First-principles data

Compound, Space group, System, Method, Remark, Result
beta-TiCu3, -, -, r2SCAN, -, density 7.86 g/cm³; energy above competing phases 7 meV/atom; cohesive energy 4.19 eV/atom; states at Fermi level 0.64 per eV per atom
Bi2GeSe4, "R3m, No. 160", -, G0W0 with the Bethe-Salpeter equation (from r2SCAN), -, calculated optical gap by G0W0 and the Bethe-Salpeter equation 0.39 eV; energy of the lowest direct exciton by G0W0 and the Bethe-Salpeter equation 0.41 eV; calculated binding energy of the exciton that the optical gap counts 0.05 eV
NaPr(CO3)2, Pmc21, -, r2SCAN, -, density 4.05 g/cm³; energy above competing phases -31 meV/atom
Nb3Te2, "I4/mmm, No. 139", -, r2SCAN, -, formation energy -0.41 eV/atom
(001) thortveitite-type Cd2As2O7 surface, -, -, r2SCAN, may be polar, surface energy 1.86 J/m2
La2Si3O9, "P6_3/m, No. 176", -, HSE06, -, calculated least direct gap 6.26 eV
Li2MgSnS4, "Pmn2_1, No. 31", -, HSE06, -, calculated band gap 3.46 eV
ZrTi4N, C2/c, (100) surface, r2SCAN, -, adsorption energy of H by r2SCAN -1.29 eV; adsorption energy of OH by r2SCAN -2.82 eV; adsorption energy of H less that of OH by r2SCAN 1.53 eV
(105) α-WB surface, -, -, r2SCAN, -, work function 4.96 eV
Sr4Sb2O, "I4mm, No. 107", -, r2SCAN+rVV10, -, net magnetic moment 0.00 μB/atom
Co2AlGe2, P-3m1, pair: Al Ge, "a learned potential, in random cells that it relaxed and DFT didn't", -, "ordering energy by a learned potential, in cells that it relaxed and DFT didn't -4 meV per atom"
Ga3SiCN3, "P3m1, No. 156", "V_N[0], N-rich regime", r2SCAN, -, formation energy 4.10 eV
(211) brownmillerite Sr2In2O5 surface, -, -, r2SCAN, -, surface energy 1.21 J/m2
V2P4S13, "P-1, No. 2", -, r2SCAN+rVV10, -, density 2.41 g/cm³; energy above competing phases -14 meV/atom; cohesive energy 3.89 eV/atom
O3-Na3Ni2SbO6, -, -, r2SCAN, -, formation energy -1.65 eV/atom
(111) Mn7Fe surface, "Fm-3m, No. 225", slab: large, RPBE, "relaxed again into space group I4/mmm, with a volume 12% smaller than its try's", adsorption energy of N by RPBE -1.43 eV
(100) La6Ir3Ga surface, "Amm2, No. 38", -, r2SCAN, -, surface energy 0.69 J/m2
Ga8O5(BO4)(BO3)3, Cm, -, HSE06, -, "least vertical distance from the electrons' band to the next, near its edge, in HSE06, up to 5 eV 1.86 eV"
ErZr3Ir2, Pmc21, -, r2SCAN, -, bulk modulus 126 GPa
CuInW2O8, "C2/c, No. 15", -, r2SCAN, -, density 8.06 g/cm³; energy above competing phases -8 meV/atom; cohesive energy 5.75 eV/atom
PtIn6Ge2O9, Fm-3m, -, "the study of doping limits (r2SCAN+rVV10, against HSE06's band edges)", -, p-type doping limit above the valence-band top 1.00 eV
hexagonal BaCoO3, -, V_O[0], r2SCAN, -, change of the net moment by a vacancy 0.00 μB
(001) Li3Pd3Be2 surface, "P4mm, No. 99", -, r2SCAN, -, surface energy 0.36 J/m2
Bi3InO6, "R-3, No. 148", -, r2SCAN+rVV10, -, calculated band gap 2.61 eV
AuRuTe4, "P2/m, No. 10", -, r2SCAN, -, formation energy -0.18 eV/atom
(31-1) Y2Hf2N3 surface, "C2/m, No. 12", -, the study of adsorption in HSE06 (starting from r2SCAN's structures), -, adsorption energy of O by HSE06 -2.693 eV
Cu3Si2, "R-3m, No. 166", -, r2SCAN, -, formation energy 0.12 eV/atom
orthorhombic perovskite LaYO3, -, -, HSEsol, -, calculated band gap 6.29 eV
(110) V2WOs surface, "Fm-3m, No. 225", -, r2SCAN, -, surface energy 3.34 J/m2
(010) K2SiAs2 surface, "Ibam, No. 72", -, the study of adsorption in HSE06+D4 (starting from r2SCAN+rVV10's structures), -, adsorption energy of O by HSE06+D4 0.31 eV
ordered AlSb0.25As0.75, "P-43m, No. 215", -, HSEsol, -, net magnetic moment 0.00 μB/atom
Th4GeSb3, "P2/c, No. 13", -, r2SCAN, -, net magnetic moment 0.00 μB/atom